Calculated properties

When an O atom (bonded to 2 Ga and 1 Zn; to 1 In, 2 Ga and 1 Zn without the defect; 3.04 Å from the defect) at interstitial H (charge -1; as H on metal; nearest metals Zn at 1.6 Å, In at 1.9 Å, Ga at 2.8 Å, In at 2.9 Å and In at 2.9 Å) in non-crystalline In–Ga–Zn oxide with [In]:[Ga]:[Zn] = 1:2:1 is calculated with r2SCAN (remark: such values missed their lab check; a learned potential made the glass; usually not the lowest form at this charge), the ¹⁷O quadrupole coupling constant (C_Q) is 4.44 MHz and the electric field gradient asymmetry parameter is 0.42.
When HexSH adsorbed on hydroxylated α-Al2O3(0001), with 15.3 bridging OH per nm² (0.73 intact molecules per nm²) is calculated with RPBE-D3//r2SCAN+rVV10 (remark: not checked against measurements), the energy of adsorption, negative when adsorption is favorable is -0.87 eV.
We ran r2SCAN on r2SCAN+rVV10 geometries on an N atom (bonded to 2 C and Hf, and to Ru of the surface; one of 3 alike) of intact adsorbed Hf(NMe2)4 on clean Ru(0001) (surface coverage 0.99 nm⁻²) and found that its N Bader charge (ground state) is -1.21 e, its Bader atomic charge q(N) in the core-hole final state, hole charge counted is -1.19 e, its adsorbate Bader electron gain in the core-hole state (overstates charge transfer) is 0.65 and its initial-state ΔBE(N 1s) range across like atoms (max − min) is 0.07 eV.
We ran DD-PBE0 on r2SCAN geometries on an extra Zn atom in amorphous In2O3 (charge +2, Fermi level at mid-gap, mean over cells' lowest sites) (remark: not checked against measurements; a learned potential made the glass) and found that its solution energy relative to a free zinc atom is -4.46 eV.
We ran harmonic transition-state theory on optB88-vdW//rev-vdW-DF2 on PO* → O* + P* on Mo(110) (remark: the same calculation in rev-vdW-DF2 missed its lab check on barriers) and found that its log10 of the forward rate coefficient in s⁻¹ at 200 °C is 11.9, its log10 of the forward rate coefficient in s⁻¹ at 300 °C is 12.1, its log10 of the forward rate coefficient in s⁻¹ at 400 °C is 12.2 and its log10 of the reverse rate constant in s⁻¹ at 300 °C, per site at unit coverages is -3.4.
We ran r2SCAN on a Ga atom (bonded to 4 O; 2.64 Å from the defect) at an O vacancy (charge +2; the missing O was bonded to 2 Ga and 2 Zn; nearest metals Ga at 1.8 Å, Zn at 2.3 Å, Zn at 2.6 Å, Ga at 2.6 Å and Zn at 3.0 Å) in amorphous GaZnO_x (Ga/Zn = 2/1) (remark: such values missed their lab check; a learned potential made the glass; includes a lasting rearrangement of the glass) and found that its ⁷¹Ga C_Q is 11.5 MHz and its electric field gradient asymmetry parameter is 0.70.
We ran ωB97M-V//r2SCAN+rVV10 on the reaction [C6H13S]* + HfCp(NMe2)3 → NMe2* + [C6H13S]Hf(C5H5)(NMe2)2 (HfCp(NMe2)3 = (cyclopentadienyl)tris(dimethylamido)hafnium) at a full inhibitor layer of hexanethiol (bound by HexSH + OH* → C6H13S* + H2O; 4.2 per nm²), less one molecule per cell, on amorphous HfO2 with 6.7 OH per nm² (1.19 nm² cell) (remark: not checked against measurements; one patch of a glass that a learned potential made) and found that its reaction energy to the adsorbed products, relative to the separated reactants is -1.02 eV and its reaction energy from the separated reactants to the separated products is 0.06 eV.
When gaseous B(NMe2)(OiPr)2 is calculated with PBE0-D3(BJ), the central-atom-to-ligand B-N distance is 1.410 angstrom, the central-atom-to-ligand B-O distance is 1.380 angstrom, the intrinsic atomic orbital partial charge on the central boron is 0.56 e and the q(B) of the central atom from Bader analysis is 2.33 e.
We ran LDA on wurtzite GaN doped with Si (18.8% of cation sites), charge-compensated by cation vacancies (6.25% of cation sites) (stress-free, Ga₃₆Si₉N₄₈ SQS supercell, one configuration) (remark: not checked against measurements) and found that its ε⊥(0) relative to c at fixed strain is 9.63 and its ε33^S (static) is 10.71.
We ran HSE06 on near-interface oxygen vacancy in a-SiO₂/a-InGaZnO₄ (layer: amorphous InGaZnO₄, distance from interface 2: 2.2 Å, bonded atoms: 1 Ga + 2 Zn, Fermi level: VBM of a-InGaZnO₄, reference: O₂ molecules) (remark: one site in one model; the defect moves or rebonds away from this site; not converged with the cell's size; an unsure charge correction; a lower structure may be missing; not checked against measurements) and found that its E_f (q = +2) is -1.82 eV.
We ran ωB97X-D3(BJ) on gaseous Si2F6 (name: hexafluorodisilane) and found that its vibrational zero-point energy is 0.543 eV, its lowest harmonic vibrational wavenumber is 46 1/cm and its largest harmonic wavenumber is 990 1/cm.
We ran transition-state theory on r2SCAN on r2SCAN+rVV10 geometries on one HCl molecule in organosilicate glass (SiCOH) with one methyl group to each Si (modelled as Si22C22O33H66) (remark: not checked against measurements; the glass is a bond-switching model; may hold only below about 10^5 Pa; uncertain by an order of magnitude or more; a real film may be far more permeable; in some cells a lower path may be missing, or the top is approximate, as no saddle converged, or one of the path's saddles is unconfirmed, so the barrier may be too low) and found that its log₁₀[P/(mol m⁻¹ s⁻¹ Pa⁻¹)] for the dilute gas at 25 °C, 5-cell median is -20.0.